According to DFT (r2SCAN), a (0001)-oriented trigonal F6PtRb2 surface [#164] has a valence band maximum below the vacuum level of 6.38 eV.
According to DFT (r2SCAN), a (010)-oriented orthorhombic Al2Ga4P4S3 surface [#36] has a valence band maximum below the vacuum level of 6.22 eV.
According to DFT (r2SCAN), a (11-20)-oriented hexagonal MnS surface [#194] has a valence band maximum below the vacuum level of 5.54 eV.
According to DFT (r2SCAN), a (001)-oriented monoclinic ordered PbZr0.75Ti0.25O3 surface [#4] has a valence band maximum below the vacuum level of 5.56 eV.